InS (indium monosulfide) (space group I4/mcm, tetragonal) by r²SCAN -> density ρ 4.76 g cm⁻³, signed distance to the hull of all other phases (positive above) 132 meV per atom, E_coh per atom 3.25 eV atom⁻¹ [lab value: InS (orthorhombic, Pnnm): density = 5.2 g/cm³ (298 K)]
AuHgCd₂ (space group I4/mmm, tetragonal) by r²SCAN -> density ρ 12.47 g cm⁻³, signed distance to the hull of all other phases (positive above) 76 meV per atom, E_coh per atom 1.58 eV atom⁻¹, Fermi-level density of states 0.28 per eV per atom
Sc₄N₃ (space group R3̄m, rhombohedral) by r²SCAN -> density ρ 3.94 g cm⁻³, signed distance to the hull of all other phases (positive above) 12 meV per atom, E_coh per atom 6.23 eV atom⁻¹, Fermi-level density of states 0.25 per eV per atom
PtTeSe (space group P3m1, trigonal) by vdW-DF3-opt2 -> density ρ 9.88 g cm⁻³, signed distance to the hull of all other phases (positive above) 7 meV per atom, Fermi-level density of states 0.36 per eV per atom
AlV2O4 (space group I41/amd) by r2SCAN+U -> density ρ 4.53 g cm⁻³, Fermi-level density of states 0.116 per eV per atom
Nb3Be2Si2 (space group Immm) by r²SCAN -> density ρ 6.16 g cm⁻³, signed distance to the hull of all other phases (positive above) -25 meV per atom, E_coh per atom 5.78 eV atom⁻¹, Fermi-level density of states 0.32 per eV per atom
KSbSeS (space group Cc) by r2SCAN+rVV10 -> density ρ 3.62 g cm⁻³, signed distance to the hull of all other phases (positive above) 17 meV per atom, E_coh per atom 3.20 eV atom⁻¹
Ni₂O₃ (nickel sesquioxide) (space group R3̄c, rhombohedral) by r²SCAN -> density ρ 6.17 g cm⁻³, E_coh per atom 4.63 eV atom⁻¹, Fermi-level density of states 0.32 per eV per atom [lab value: Ni2O3 (phase not stated): density = 4.83 g/cm³]
MoO₃ (molybdenum(VI) oxide) (space group Cc, monoclinic) by r2SCAN+U -> density ρ 4.43 g cm⁻³, signed distance to the hull of all other phases (positive above) 14 meV per atom [lab value: MoO3 (orthorhombic, Pnma): density = 4.69 g/cm³]
TlSbO₂ (space group I4̄, tetragonal) by r²SCAN -> density ρ 7.48 g cm⁻³, signed distance to the hull of all other phases (positive above) 23 meV per atom, E_coh per atom 3.76 eV atom⁻¹
OF (space group C2) by rev-vdW-DF2 -> density ρ 1.87 g cm⁻³, signed distance to the hull of all other phases (positive above) -68 meV per atom [lab value: OF (solid): density = 1.912 g/cm³ (108 K, solid)]
LaTiAsO6 (space group P6322) by r2SCAN+U -> density ρ 5.21 g cm⁻³, signed distance to the hull of all other phases (positive above) 70 meV per atom
HfPtSb (space group F-43m) by r2SCAN+rVV10 -> density ρ 12.69 g cm⁻³, signed distance to the hull of all other phases (positive above) 211 meV per atom, E_coh per atom 5.92 eV atom⁻¹, Fermi-level density of states 0.86 per eV per atom
Ti₃MoC₃ (space group Cmcm, orthorhombic) by r2SCAN+rVV10 -> density ρ 5.84 g cm⁻³, signed distance to the hull of all other phases (positive above) 84 meV per atom, E_coh per atom 7.04 eV atom⁻¹, Fermi-level density of states 0.28 per eV per atom
MgVO₂ (space group R3̄m, rhombohedral) by r2SCAN+U -> density ρ 4.61 g cm⁻³
BaSnGe (space group Pnma, orthorhombic), non-spin-polarized by r²SCAN -> density ρ 5.24 g cm⁻³, E_coh per atom 3.63 eV atom⁻¹
KBa₂CrMo₂O₉ (space group P3̄m1, trigonal) by r²SCAN -> density ρ 6.19 g cm⁻³, E_coh per atom 5.58 eV atom⁻¹, Fermi-level density of states 0.121 per eV per atom
HfTi3N (space group Pmn21) by r²SCAN -> density ρ 7.18 g cm⁻³, signed distance to the hull of all other phases (positive above) 53 meV per atom, E_coh per atom 5.88 eV atom⁻¹, Fermi-level density of states 0.59 per eV per atom
CsNdW₂O₈ (space group C2/c, monoclinic) by r²SCAN -> density ρ 7.44 g cm⁻³, signed distance to the hull of all other phases (positive above) -24 meV per atom
MnSi6C5N2 (space group Cmc21) by r²SCAN -> density ρ 3.54 g cm⁻³, signed distance to the hull of all other phases (positive above) 40 meV per atom, E_coh per atom 6.13 eV atom⁻¹
Al4GeO8 (space group C2/m) by r²SCAN -> density ρ 3.99 g cm⁻³, signed distance to the hull of all other phases (positive above) 16 meV per atom, E_coh per atom 6.11 eV atom⁻¹ [lab value: Al4GeO8 (phase not stated): density = 3.63 g/cm³]
La₆YCd (space group Fm3̄m, cubic) by r²SCAN -> density ρ 6.28 g cm⁻³, E_coh per atom 3.66 eV atom⁻¹, Fermi-level density of states 1.06 per eV per atom
BaTiO(TeO3)2 (space group Ama2) by r2SCAN+rVV10 -> density ρ 5.68 g cm⁻³, signed distance to the hull of all other phases (positive above) 43 meV per atom, E_coh per atom 5.11 eV atom⁻¹
AgCuZnAlSe₄ (space group I4̄, tetragonal) by r2SCAN+rVV10 -> density ρ 5.30 g cm⁻³, signed distance to the hull of all other phases (positive above) 49 meV per atom, E_coh per atom 3.50 eV atom⁻¹, Fermi-level density of states 0.82 per eV per atom
Ba₆Ga₂O₃N₄ (space group P1̄, triclinic) by r²SCAN -> density ρ 5.71 g cm⁻³, signed distance to the hull of all other phases (positive above) 116 meV per atom, E_coh per atom 4.44 eV atom⁻¹
RhPtSb (space group Pnma, orthorhombic) by r2SCAN+rVV10 -> density ρ 13.73 g cm⁻³, E_coh per atom 5.23 eV atom⁻¹, Fermi-level density of states 0.27 per eV per atom
Li₂Ni₃O₅ (space group R3̄m, rhombohedral) by r²SCAN -> density ρ 5.30 g cm⁻³, signed distance to the hull of all other phases (positive above) 37 meV per atom, E_coh per atom 4.58 eV atom⁻¹, Fermi-level density of states 0.32 per eV per atom
PbNb2O6 (space group P-3) by r²SCAN -> density ρ 6.21 g cm⁻³, signed distance to the hull of all other phases (positive above) 20 meV per atom, E_coh per atom 6.20 eV atom⁻¹ [lab value: PbNb2O6 (phase not stated): density = 6.6 g/cm³ (298 K)]
KPS₂ (space group Cc, monoclinic) by r2SCAN+rVV10 -> density ρ 2.11 g cm⁻³, signed distance to the hull of all other phases (positive above) 110 meV per atom, E_coh per atom 3.44 eV atom⁻¹
Sm₂VO₅ (space group Pnma, orthorhombic) by r2SCAN+U -> density ρ 6.36 g cm⁻³, signed distance to the hull of all other phases (positive above) -2 meV per atom
K₈Ba₄Y₄Se₁₁SI₃Br (space group P2₁/m, monoclinic) by r²SCAN -> density ρ 4.04 g cm⁻³, signed distance to the hull of all other phases (positive above) 60 meV per atom, E_coh per atom 4.12 eV atom⁻¹
Zn₂SiTe₄ (space group I4̄, tetragonal) by r²SCAN -> density ρ 5.33 g cm⁻³, signed distance to the hull of all other phases (positive above) 24 meV per atom, E_coh per atom 2.73 eV atom⁻¹